Simulation summary

Formula  Symmetry  Theory  Energy of formation [eV per atom]
monoclinic Ba2Sr3O(O2)4  C2/m, monoclinic  r²SCAN  -2.2
rhombohedral K2Li6ThTe6  R-3, rhombohedral  r²SCAN+rVV10  -1.3
monoclinic Ni8Zn3Ga3Sn10  P2, monoclinic  r²SCAN  -0.1
monoclinic Mg10Ni5Sc4O21  C2/m, monoclinic  HSE  -2.7
orthorhombic NaMg2GaTe4  Pmn21, orthorhombic  r²SCAN+rVV10  -0.8
BiSb3Te6  R3m  r²SCAN+rVV10  -0.2
hexagonal Ho3CuSiSe7  P63, hexagonal  r²SCAN  -1.5
tetragonal CaAg2V4O12  P4/nbm, tetragonal  r²SCANh  -2.3
Be2GeSiN4  Pc  r²SCAN  -1.1
CoTi4(PO4)6  R-3  r²SCAN+U  -2.7
hexagonal La6RuGa2  P-62m, hexagonal  r²SCAN  -0.4
triclinic LiScHf4Zr15O39  P1, triclinic  r²SCAN  -3.7
tetragonal Gd2LuMg2Si3O11N  I-4, tetragonal  r²SCAN  -3.2
trigonal K2Zr4O3N3  P-3m1, trigonal  r²SCAN  -2.2
Co4NbTe4  I4/m  r²SCAN  -0.2
LuHf2Re6  R-3m  r²SCAN  -0.4
Cu2AuBeZn  I4mm  r²SCAN  -0.1
orthorhombic vanadium(II) phosphate  Cmc21, orthorhombic  r²SCAN+U  -2.4
monoclinic (NH4)2Cd(NH3)2(C2O4)Cl2  P2/c, monoclinic  r²SCAN+rVV10  -0.8
rhombohedral DyCuS2  R-3m, rhombohedral  r²SCAN  -1.5
orthorhombic Zn9O8(OH)F  Pnma, orthorhombic  HSE06+D3  -1.6
stannite copper cadmium germanium selenide  I-42m, tetragonal  r²SCAN  -0.4
orthorhombic RhTiCl7  Pnnn, orthorhombic  r²SCAN+U  -1.3
trigonal Rh7Pt3Sn2  P-3m1, trigonal  r²SCAN  -0.2